First-principles data

At the LAK on r2SCAN geometries level, a Zn atom (bonded to 4 O; 3.39 Å from the defect) at interstitial H (charge +1; as a hydroxyl; nearest metals Ga at 2.3 Å, Zn at 2.6 Å, In at 2.6 Å, Zn at 3.1 Å and Zn at 3.4 Å) in amorphous InGaZnO4 with a low mass density of 5.24 g cm⁻³ (remark: such values missed their lab check; a learned potential made the glass) shows an electric quadrupole interaction constant C_Q(⁶⁷Zn) of 26.0 MHz.